crystal & space group & system & method & remark & result \\
\hline
Ca8Rh(1 1 1) surface & Fm-3m, no. 225 & film 19.1 angstroms in thickness & HISS & doubtful & DOS within ~0.2 eV of EF 0.667 states/eV per atom \\
Sc3Rh2 & - & (0001)-cut slab, slab thickness of about 11 Å & MS1 & - & DOS within ~0.2 eV of EF 0.773 states/eV per atom \\
VW(0 0 1) surface & P4/nmm, no. 129 & film 12.2 angstroms in thickness & HSE06 & - & DOS within ~0.2 eV of EF 0.961 states/eV per atom \\
LaPd8In2(0 1 0) surface & P-1, no. 2 & film 6.2 angstroms in thickness & HSE06 & doubtful & DOS within ~0.2 eV of EF 0.241 states/eV per atom \\
Ag5Cu2 & R-3m, no. 166 & - & PBEsol & - & DOS within ~0.2 eV of EF 0.277 states/eV per atom \\
NbMo2(1 1 0) surface & I4/mmm, no. 139 & film 9.0 angstroms in thickness & BLYP & doubtful & DOS within ~0.2 eV of EF 0.846 states/eV per atom \\
RhPt2Sn4(10-11) surface & R-3m, no. 166 & film 7.2 angstroms in thickness & mBEEF & - & DOS within ~0.2 eV of EF 0.459 states/eV per atom \\
B2 NpAs(1 1 0) surface & - & film 12.1 angstroms in thickness & PBEsol & - & DOS within ~0.2 eV of EF 2.606 states/eV per atom; near-EF spin polarization 90.62 %; highest spin moment of any atom 3.877 Bohr magnetons \\